Crystal, Symmetry, Theory, Shear modulus [GPa], Young's modulus [GPa]
YGa, Cmcm, r²SCAN+rVV10, 50, 123
monoclinic BiCrO3, -, r²SCAN+rVV10, 84, 212
Li4GaF7, P-1, r²SCAN+rVV10, 33, 82
AlGeSe3, R-3, r²SCAN+D4, 21, 53
La3Mo14O30, P-1, DFT (r2SCAN), 109, 280
AgAu5, Cm, DFT (r2SCAN), 25, 71
Cu4Al3, R-3, DFT (r2SCAN), 50, 135
Pt3Se4, R-3m, r²SCAN+D4, 34, 87
Ag8Cd4SnSi3Te8Se8, C2, r²SCAN+rVV10, 13, 36
Zr2Ta3Si4, Pnma, DFT (r2SCAN), 116, 289
In2Bi, P63/mmc, r²SCAN+rVV10, 11, 30
Fe2TeO6, P42/mnm, DFT (r2SCAN), 98, 252
Bi2Ge3Se6, R3m, r²SCAN+D4, 17, 43
Mg2Zn11, Pm-3, DFT (r2SCAN), 47, 119
CaIrCu, Imma, DFT (r2SCAN), 51, 135
YAu3Zn2, P6_3/mmc, DFT (r2SCAN), 31, 84
Bi4V2O11, P2_1/c, DFT (r2SCAN), 36, 88
tetragonal Pt2Si, -, DFT-PBEsol, 76, 205
Ga2GeTe, I-42d, DFT-PBEsol, 30, 76
ErAsTe, Pnma, r²SCAN+rVV10, 51, 125
LiCr2B6, P6/mmm, DFT (r2SCAN), 134, 316
ReAl, P4/nmm, DFT (r2SCAN), 161, 394
ScZr11, P6/mmm, DFT (r2SCAN), 38, 101
ordered Ta0.4Nb0.6, I4/mmm, DFT (r2SCAN), 43, 121